Simulation summary

hexagonal MoSeTe in P63mc
functional: rSCAN
remark: doubtful: it includes the strain energy of another functional's geometry
formation energy per atom: -0.50 eV/atom

InGaS2 in R3m, sheet, 1 layer
functional: PET-OMAD-S+D3(BJ) (machine-learned potential)
formation energy per atom: -0.55 eV/atom

tetragonal Sr4Zr3SnO12 in P4/m
functional: SevenNet-0+D3(BJ) (machine-learned potential)
formation energy per atom: -3.12 eV/atom

monoclinic ordered HfGe0.5Si0.5O4 in C2/m
functional: GGA-PBE
formation energy per atom: -2.71 eV/atom

hexagonal Mn3Ir in P63/mmc
functional: DFT-LDA
remark: doubtful: it includes the strain energy of another functional's geometry
formation energy per atom: -0.20 eV/atom

tetragonal ordered In0.5Al0.375Ga0.125Sb in I-4m2
functional: PET-MAD-S 1.6+D3(BJ) (machine-learned potential)
formation energy per atom: -0.20 eV/atom

rutile germanium dioxide
functional: GGA-PBE
formation energy per atom: -1.58 eV/atom
experiment: formation enthalpy -138.6 kcal/mol (tetragonal, 298 K)

tetragonal Li6VBr4Cl4 in I4/mmm
functional: PET-OMat-S (machine-learned potential)
formation energy per atom: -1.67 eV/atom

WC-type tantalum carbide in P-6m2
functional: DFT-LDA
remark: doubtful: it includes the strain energy of another functional's geometry
formation energy per atom: -0.24 eV/atom
experiment: TaC (Fm-3m): formation enthalpy -144.1 kJ/mol (298 K)

rhombohedral SnSiS3 in R3c
functional: SCAN
remark: doubtful: it includes the strain energy of another functional's geometry
formation energy per atom: -0.44 eV/atom

orthorhombic nickel germanide in Pnma
functional: GGA-PBE
remark: doubtful: it includes the strain energy of another functional's geometry
formation energy per atom: -0.30 eV/atom

monoclinic ordered LuTa0.5Nb0.5O4 in P2
functional: TPSS
remark: doubtful: it includes the strain energy of another functional's geometry
formation energy per atom: -3.18 eV/atom